First-principles data

According to DFT (PBEsol), Te_Cu (site 1 of 2) in enargite-type copper thiophosphate (sublattice concentration 1/12) has a net spin moment of the cell of 0.998 μB and a largest spin moment on one atom of 0.264 μB.
According to HSE06 hybrid DFT, Al_Zn (site 1 of 2) in Zn2SnGeN4 (space group I-4) (sublattice concentration 1/8) (remark: doubtful: it includes the strain energy of another functional's geometry) has a substitution energy of -1.2 eV.
At the DSH level, Cl_O (site 3 of 3) in NaFeSe2O8 (space group C2/m) (sublattice concentration 1/24) (remark: doubtful) shows a calculated widest gap near the Fermi level of 2.734 eV.
According to r2SCAN meta-GGA, Zr3Ti2NbN6 (space group P3m1) has a density of states within about 0.4 eV of the Fermi level of 0.383 states/eV per atom.